According to HSE06 on r²SCAN geometries, a Ga atom (bonded to 4 O at 1.82 to 1.88 Å) (the lower in coupling of 2 such) in low-density a-InGaZnO₄ (ρ = 4.75 g/cm³) (defect-free quenched configuration #7) (remark: such values missed their lab check; a learned potential made the glass) has a quadrupole coupling C_Q of ⁷¹Ga of -11.0 MHz.